At the r2SCAN+rVV10 level, wurtzite GaN alloyed with Zn and Sn at 25% and 25% of the cation sites, respectively (0 GPa, Ga24Zn12Sn12N48 quasirandom supercell, single configuration) (remark: the gap is narrow, which makes responses unsure) shows an effective polar phonon frequency (perpendicular to c) of 492 cm-1 and an effective polar phonon frequency (along c) of 475 cm-1.